Within r2SCAN+rVV10, the reaction Et2S → C4H9S* + H* (by C-H scission, with the H going to the surface's N; Et2S = diethyl sulfide) on bare TiN(100) (1.16 nm² cell) is found to have a Bader partial charge on the reacting Ti atom in the transition-state structure of 1.87 e, a Bader partial charge on the reacting N atom in the transition-state structure of -1.73 e, a Bader partial charge on the reacting C atom in the transition-state structure of -0.33 e and a Bader partial charge on the reacting H atom in the transition-state structure of 0.34 e.